According to r²SCAN, 2D NbOI2 (monolayer, NbOI2 prototype) (at -4% biaxial strain, in a form with no polar shift, on the polar form's lattice) (remark: not checked against measurements; it has no polar well) has a total energy with respect to the polar structure of 0.0 meV per 8-atom cell.

At the HSE06 on r2SCAN+rVV10 geometries level, single-layer NbOBr2 with the NbOI2-type structure (at +4% strain along the metal-oxygen chain axis with the other axis held, in a form with no polar shift, on the polar form's lattice) (remark: not checked against measurements) shows a total energy with respect to the polar structure of 481.74 meV per 8-atom cell.

According to GGA-PBEsol, single-layer NbOCl2 with the NbOI2-type structure (at +1% biaxial strain, in a form with the cell's two metals shifted opposite ways, on the polar form's lattice) (remark: not checked against measurements) has a total energy with respect to the polar structure of 11.42 meV per 8-atom cell.